First-principles data

Task: estimate the DFT (r2SCAN) result for Rb2LiIrI2Br4 in C2/m.
Answer: density 4.667 g/cm³, mean distance to the nearest neighbour 2.765 Å, lattice constant a 13.25 Å, lattice constant b 7.622 Å, lattice constant c 6.756 Å and β of the conventional cell 100.2 °